Rb2SiTe3 (space group C2/m) by DFT-HSE06 => calculated VBM–CBM gap 1.62 eV
Cs$_2$NaFeF$_6$ (space group Fm-3m, #225) by DFT-r2SCAN => ρ$_{calc}$ 4.60 g/cm^3, energy relative to competing phases -34 meV per atom, cohesive energy 4.18 eV atom⁻¹
SrPt$_3$Ge$_2$ (space group P6/mmm, #191) by DFT-r2SCAN => enthalpy of formation -0.71 eV atom⁻¹
Tl$_3$BiTe$_3$ (space group R3c, #161) by r2SCAN+rVV10 => enthalpy of formation -0.33 eV atom⁻¹
Ba2ZnAs2 (space group Ibam) by r2SCANh => calculated min. direct gap 1.50 eV, ρ$_{calc}$ 5.29 g/cm^3
Pb$_3$SnO$_2$F$_4$ (space group P2$_1$/m, #11) by DFT-PBE => ρ$_{calc}$ 7.00 g/cm^3, energy relative to competing phases 39 meV per atom, cohesive energy 4.16 eV atom⁻¹
YPtIn (space group P-62m, #189), non-spin-polarized by DFT-r2SCAN => bulk modulus B 110 GPa
Li$_5$Lu$_5$Mg$_2$O$_{12}$ (space group I-4m2, #119) by r2SCANh => mean atomic volume 11.3 Å^3/atom